Computed values

the gas-phase dissociative electron attachment e⁻ + HfCpF → HfCp⁻ + F by CCSD(T)//ωB97X-D3(BJ) (remark: not checked against measurements; spin-contaminated) => thermodynamic energy threshold E_thr at 0 K 6.40 eV
electron-impact ion-pair formation from gas-phase ZrClI giving ZrCl⁺ and I⁻ by PBE0-D3(BJ)//ωB97X-D3(BJ) (remark: not checked against measurements) => thermodynamic energy threshold E_thr at 0 K 7.51 eV
gas-phase dissociative electron attachment e⁻ + GeMe2(NH2) → GeMe2 + NH2⁻ by PBE0-D3(BJ)//ωB97X-D3(BJ) (remark: not checked against measurements; a structure keeps a stray imaginary mode) => thermodynamic energy threshold E_thr at 0 K 2.03 eV
dissociative ionization of gaseous CuCl(N2) to CuCl⁺ + N2 + 2e⁻ by electron impact by ωB97M-V//ωB97X-D3(BJ) (remark: not checked against measurements; unsure, as CCSD(T) disagrees) => thermodynamic energy threshold E_thr at 0 K 10.99 eV
ionizing electron–InCl(OH)2 collision producing InCl(OH) + OH⁺ + 2e in the gas phase by B2GP-PLYP-D3(BJ)//ωB97X-D3(BJ) (remark: not checked against measurements) => thermodynamic energy threshold E_thr at 0 K 16.40 eV
the gas-phase ion-pair formation e⁻ + SiCl3(NH3) → SiCl3⁻ + NH3⁺ + e⁻ by ωB97M-V//ωB97X-D3(BJ) (remark: not checked against measurements) => thermodynamic energy threshold E_thr at 0 K 7.43 eV
gas-phase dissociative ionization e⁻ + SiF4(PMe3) → SiF3(PMe3)⁺ + F + 2 e⁻ by r2SCAN-D4//ωB97X-D3(BJ) (remark: not checked against measurements) => thermodynamic energy threshold E_thr at 0 K 11.35 eV
the gas-phase dissociative ionization e⁻ + SiH2(iBu) → SiH(iBu) + H⁺ + 2 e⁻ by B2GP-PLYP-D3(BJ)//ωB97X-D3(BJ) (remark: not checked against measurements) => thermodynamic energy threshold E_thr at 0 K 16.45 eV
the gas-phase dissociative electron attachment e⁻ + GeF2(OH)2 → GeF2(OH) + OH⁻ by r2SCAN-D4//ωB97X-D3(BJ) (remark: not checked against measurements) => thermodynamic energy threshold E_thr at 0 K 2.62 eV
gas-phase ion-pair formation e⁻ + MoO2(Me-amd)2 → MoO(Me-amd)2⁺ + O⁻ + e⁻, Me-amd: N,N'-dimethylacetamidinato by PBE0-D3(BJ)//ωB97X-D3(BJ) (remark: not checked against measurements) => thermodynamic energy threshold E_thr at 0 K 9.06 eV
e + AuO → Au+ + O- + e (ion-pair production, gas phase) by B2GP-PLYP-D3(BJ)//ωB97X-D3(BJ) (remark: not checked against measurements; includes a large, rough spin-orbit shift) => thermodynamic energy threshold E_thr at 0 K 9.91 eV
gas-phase dissociative ionization e⁻ + SiCpH2 → SiH2⁺ + Cp + 2 e⁻ by r2SCAN-D4//ωB97X-D3(BJ) (remark: not checked against measurements) => thermodynamic energy threshold E_thr at 0 K 11.12 eV